[r2SCAN molecular dynamics] amorphous Al2O3 bearing OH, reconstructed and then loaded with 0.9 HF per square nanometre, recoil ejection of F from the surface, one trajectory with 8.697 eV imparted along the outward normal to F lying 0.72 Å below the uppermost atom and held to the surface by 1 F-Al bond, 1.11 nm² surface cell at 0 K (remark: a learned potential made the glass): gain in potential energy (at 5.89 fs) = 1.32 eV, gain in potential energy (at 12.51 fs) = 2.97 eV, gain in potential energy (at 18.81 fs) = 4.06 eV, gain in potential energy (at 27.42 fs) = 5.13 eV, gain in potential energy (at 37.92 fs) = 5.90 eV, gain in potential energy (at 48.42 fs) = 6.28 eV
[r2SCAN+rVV10] free-standing (101) slab of polar orthorhombic (Pca21) HfO2 with 8 cation layers, polar axis along c, under -1.5% biaxial strain, 1 OH⁻ adsorbed on the positive surface and 1 H⁺ on the negative surface per 35 Å² cell (remark: not checked against measurements; the bare film is only metastable; sensitive to the arrangement of H): change in ionisation energy from the bare film (from the bulk band edge, mean of both faces) = -0.49 eV